{"compound": "Zn4Be3S6Se", "space_group": "R3m", "method": "DFT (r2SCAN)", "average volume per atom [Å^3/atom]": 17.8}
{"compound": "AsBa2BiCa2S", "space_group": "I4mm", "method": "SOGGA", "average volume per atom [Å^3/atom]": 32.9}